compound  space group  measured  functional  result
FeCrO$_3$(PO$_4$)  No. 4  -  r²SCAN+U  density 2.97 g/cm³; energy above competing phases 18 meV/atom
Ba$_3$Hg$_2$Cd$_6$Zn$_4$  No. 139  -  DFT-PBEsol  density 7.76 g/cm³; states at Fermi level 0.66 per eV per atom
BaOs$_2$Si$_2$  No. 139  -  DFT-r2SCAN  density 9.31 g/cm³; energy above competing phases 78 meV/atom; cohesive energy 5.95 eV/atom; states at Fermi level 0.38 per eV per atom
BaNiS2  P4/nmm  density 4.94 g/cm³ (tetragonal, single crystal, directly measured density)  r²SCAN+rVV10  density 4.93 g/cm³; cohesive energy 4.78 eV/atom
CuPS4  C2/c  -  r²SCAN+rVV10  density 2.56 g/cm³; energy above competing phases 51 meV/atom; cohesive energy 3.53 eV/atom
Cs$_4$Cu$_3$(SeO$_3$)$_4$  No. 2  -  r²SCAN+rVV10  density 4.34 g/cm³; energy above competing phases 86 meV/atom; cohesive energy 3.81 eV/atom
Rb$_2$MgBr$_4$  No. 139  -  DFT-r2SCAN  density 3.55 g/cm³; energy above competing phases 7 meV/atom; cohesive energy 3.10 eV/atom
Ba$_3$FeOsO$_7$  No. 107  -  r²SCAN+U  density 7.27 g/cm³
BaLaPS  No. 62  -  r²SCAN+rVV10  density 4.58 g/cm³; energy above competing phases 196 meV/atom; cohesive energy 5.21 eV/atom
Cd$_4$OF$_6$  No. 111  -  DFT-r2SCAN  density 6.23 g/cm³; cohesive energy 3.28 eV/atom
YHBr$_2$  No. 194  -  r²SCAN+rVV10  density 4.70 g/cm³; energy above competing phases -60 meV/atom; cohesive energy 4.17 eV/atom
RbKBe$_2$V$_2$O$_8$  No. 164  -  r²SCAN+rVV10  density 3.12 g/cm³; energy above competing phases 32 meV/atom; cohesive energy 5.68 eV/atom
NaNi$_4$P$_2$  No. 136  -  r²SCAN+rVV10  density 6.25 g/cm³; energy above competing phases 9 meV/atom; cohesive energy 4.47 eV/atom; states at Fermi level 0.60 per eV per atom
Tl$_3$BaInTe$_3$  No. 42  -  r²SCAN+rVV10  density 7.40 g/cm³; energy above competing phases 33 meV/atom; cohesive energy 3.17 eV/atom
hollandite-type AgMn$_4$O$_8$  -  -  DFT-r2SCAN  density 5.67 g/cm³; cohesive energy 4.80 eV/atom; states at Fermi level 0.32 per eV per atom
HgHI  No. 129  -  r²SCAN+D4  density 5.74 g/cm³; energy above competing phases 145 meV/atom